Q: What does HSE06 ΔSCF on r²SCAN+rVV10 geometries give for a surface O atom (bonded to Hf, and to Al of the adsorbate; 0.1 Å below the adsorbate-free surface's top heavy atom) beside the adsorbed product of the step O-H* + AlMe2(OiPr) → O-AlMe(OiPr)* + CH4 on a-HfO2 (6.7 OH/nm²) (coverage = 0.84/nm2) (remark: its lab check passed, but had no case like this; one small patch, and a learned potential made the glass; the product may have lower forms)?
A: The core-level O 1s binding energy (from the vacuum level of the adsorbate-free surface, calibrated to one measured line) is 534.22 eV and the core-level O 1s binding-energy shift (relative to the substrate's own line) is -0.13 eV.

Task: estimate the r²SCAN ΔSCF on r²SCAN+rVV10 geometries result for a surface O atom (bonded to 2 Ga, and to C of the adsorbate; 0.1 Å above the adsorbate-free surface's top heavy atom) beside intact adsorbed Mo(CO)6 on clean β-Ga2O3(010) surface (coverage = 0.73/nm2) (remark: its lab check passed, but had no case like this; the surface is metastable, as it has a lower form).
Answer: core-level O 1s binding energy (from the vacuum level of the adsorbate-free surface, calibrated to one measured line) 538.34 eV, core-level O 1s binding-energy shift (relative to the substrate's own line) 1.99 eV, initial-state part of the O 1s shift (relative to the substrate's own line) 2.07 eV and final-state (screening) part of the O 1s shift (relative to the substrate's own line) -0.08 eV

Task: estimate the PBEsol ΔSCF on r²SCAN+rVV10 geometries result for an O atom (in CH3O3S; bonded to S; accepting an H bond from O) of reacted MeSO3H (split into CH3O3S (on Ti) and H (on O)) on hydroxylated anatase TiO2(001) surface (4.7 terminal OH/nm²) (coverage = 0.78/nm2) (remark: its lab check passed, but had no case like this; the real surface's full reconstruction is left out; other products may be lower).
Answer: core-level O 1s binding energy (from the vacuum level of the adsorbate-free surface, calibrated to one measured line) 537.72 eV and core-level O 1s binding-energy shift (relative to the substrate's own line) 2.03 eV

Task: estimate the HSE06 ΔSCF on r²SCAN+rVV10 geometries result for a surface O atom (bonded to H and Si, and to Ru of the adsorbate; level with the adsorbate-free surface's top heavy atom) beside the adsorbed product of the step O-Ru(C5H5)* + HCOOH → O-Ru(O2CH)* + CpH (earlier: RuCp2 binds at O-H and loses Cp as CpH) on α-cristobalite SiO2(101) surface with 4.9 single silanol groups per nm² (coverage = 0.61/nm2) (remark: its lab check passed, but had no case like this; the product may have lower forms).
Answer: core-level O 1s binding energy (from the vacuum level of the adsorbate-free surface, calibrated to one measured line) 540.04 eV and core-level O 1s binding-energy shift (relative to the substrate's own line) 2.09 eV

Q: What does PBEsol ΔSCF on r²SCAN+rVV10 geometries give for a surface O atom (bonded to 2 Zr, and to Al of the adsorbate; 0.1 Å below the adsorbate-free surface's top heavy atom) beside the adsorbed product of the step O-H* + AlEt3 → O-AlEt2* + C2H6 on hydroxylated monoclinic ZrO2 (001) facet with 7.5 μ-OH groups per nm² (coverage = 0.93/nm2) (remark: its lab check passed, but had no case like this; the product may have lower forms)?
A: The core-level O 1s binding energy (from the vacuum level of the adsorbate-free surface, calibrated to one measured line) is 534.85 eV and the core-level O 1s binding-energy shift (relative to the substrate's own line) is -0.28 eV.

Q: What does HSE06 ΔSCF on r²SCAN+rVV10 geometries give for an O atom (bonded to H and C, and to Zn of the surface; donating an H bond to F) of intact adsorbed iPrOH on fluorinated wurtzite ZnO(10-10), with 11.9 F per nm² (coverage 0.75 per nm²) (remark: its lab check passed, but had no case like this; the surface is metastable, as it has a lower form; a bond of the surface opens)?
A: The core-level O 1s binding energy (from the vacuum level of the adsorbate-free surface, calibrated to one measured line) is 539.85 eV and the core-level O 1s binding-energy shift (relative to the substrate's own line) is 2.60 eV.

Task: estimate the r²SCAN ΔSCF on r²SCAN+rVV10 geometries result for a surface O atom (bonded to 2 H and 2 La; donating an H bond to O; 0.2 Å above the adsorbate-free surface's top heavy atom) beside reacted B2H6 (rearranged) on hydroxylated hexagonal La2O3(0001) (10.0 OH/nm²) (coverage = 0.83/nm2) (remark: its lab check passed, but had no case like this; one of several forms of this termination; the surface is metastable, as it has a lower form; other products may be lower; a little less sure, as it converged slowly).
Answer: core-level O 1s binding energy (from the vacuum level of the adsorbate-free surface, calibrated to one measured line) 536.39 eV

Q: What does HSE06 ΔSCF on r²SCAN+rVV10 geometries give for an O atom (bonded to C and Ti; accepting an H bond from O; one of 4 alike) of intact adsorbed Ti(OEt)4 on hydroxylated (0001) surface of α-Al2O3 with a bridging OH density of 15.3 nm⁻² (coverage = 0.73/nm2) (remark: its lab check passed, but had no case like this)?
A: The core-level O 1s binding energy (from the vacuum level of the adsorbate-free surface, calibrated to one measured line) is 535.86 eV and the core-level O 1s binding-energy shift (relative to the substrate's own line) is 1.71 eV.